Simulation summary

* C11b molybdenum disilicide, (110)-oriented surface, slab thickness = 11.3 Å: LDA (remark: doubtful: it includes the strain energy of another functional's geometry) specific surface energy 2.51 J/m2
* Y<sub>5</sub>In<sub>3</sub>O<sub>12</sub> in P1: PBEsol conduction-band effective mass 0.41 m0
* Hf<sub>2</sub>Mo<sub>2</sub>CN in Cmmm, S<sub>N</sub>, sublattice concentration 1/4: PBEsol lattice parameter a 7.030 Å, unit-cell edge length b 7.755 Å, unit cell dimension c 3.143 Å, average distance from the dopant site to its 6 nearest neighbors 2.334 Å, ΔV/V (per-atom volumes) 3.858 %
* AgInI2 in I4/mcm: PET-OMAD-S (machine-learned potential) E<sub>form</sub> -0.42 eV per atom
* ordered HfGe<sub>0.5</sub>Si<sub>0.5</sub>O<sub>4</sub> in I-4m2, V<sub>O</sub><sup>0</sup> (next to 1 Si), 36-atom cell, μ<sub>i</sub> = μ<sub>i</sub>(pure element): LDA (remark: doubtful: it includes the strain energy of another functional's geometry) energy of formation 6.19 eV
* Co<sub>2</sub>Al<sub>3</sub> in C2/m, Fe<sub>Co</sub>, dopant: Fe, 16.7%: PBEsol density of electronic states g(E) within roughly 0.4 eV on either side of the Fermi level 0.583 states/eV per atom
* ZrHfCN in R3m: PBE lattice parameter a 3.269 Å, unit cell dimension c 16.04 Å
* GaAl<sub>2</sub>As<sub>2</sub>Sb in P3m1, Ga<sub>Al</sub><sup>0</sup> (next to 1 As and 3 Sb), 24-atom supercell: PBEsol mean outward NN displacement Δr around the defect -0.009 Å, largest host-atom relaxation distance 0.031 Å
* CaBrCl in P2/m: PBEsol atomic volume 30.1 Å³ per atom
* hcp zinc, (10-10)-oriented surface, slab thickness = 9.1 Å: RPBE electron work function 4.12 eV [lab value: Zn (P63/mmc): work function 4.2 eV (photoelectric emission)]
* auric oxide in Fdd2, N<sub>O</sub> (2-fold site), dopant: N, 16.7%: HSE06@PBE calculated largest energy gap near the Fermi level 2.210 eV, calculated HOMO-LUMO energy gap ΔE<sub>HL</sub> 2.210 eV, total spin magnetic moment of the cell 1 μ_B, largest local magnetic moment (spin contribution) 0.322 μ_B
* PdPtGe in Cm, Pb substituting for Ge (next to 4 Pd and 5 Pt), 1 in 9: LDA density of electronic states g(E) within roughly 0.4 eV on either side of the Fermi level 0.224 states/eV per atom